Compound & Symmetry & Case & Theory & Remark & Theoretical band gap [eV] \\
\hline
tetragonal FeNi3S4 & I-42m, No. 121 & - & HISS & - & 0.0 \\
monoclinic CaGe4O9 & C2, No. 5 & +1% biaxial strain in the (010) plane & HSEsol & - & 4.9 \\
orthorhombic OF2 & Pnma, No. 62 & at 2 GPa & DFT-LDA & - & 2.0 \\
tetragonal CoW4Nb5 & P4/mmm, No. 123 & -3% biaxial strain in the (100) plane & r2SCAN meta-GGA & not the ground state; doubtful & 0.0 \\
orthorhombic Cd2HgTe3 & Imm2, No. 44 & - & MN15 & - & 1.6 \\
hexagonal RuBaO3 & P63mc, No. 186 & -1.5% biaxial strain in the (10-10) plane & DFT (PBEsol) & - & 0.0 \\
hexagonal Mn2Ge & P63/mmc, No. 194 & no spin & HSE06 hybrid DFT & - & 0.0 \\
hexagonal SiSn & P63mc, No. 186 & - & r2SCAN meta-GGA & - & 0.4 \\
tetragonal WHfN & P4/nmm, No. 129 & - & DFT (PBEsol) & - & 0.0 \\
Na3SbSe4 & I-43m & on the lattice of Na3SbS4 & HSE06 hybrid DFT & - & 1.6 \\
monoclinic Pt2Ir3Mo & C2/m, No. 12 & - & HSE06 hybrid DFT & - & 0.0 \\
trigonal Mg3Co2 & P-3m1, No. 164 & on the lattice of Co2In3 & HSE06 hybrid DFT & - & 0.0 \\